Simulation summary

crystal  symmetry  functional  result
monoclinic Ni₃(P₂O₇)₂  P2₁/c, no. 14  r2SCAN+U  states at the Fermi level 0.057 per eV per atom
monoclinic NbTcS₄  Pm, no. 6  HSE  computed least direct gap 1.81 eV; computed band gap with spin-orbit coupling 0.93 eV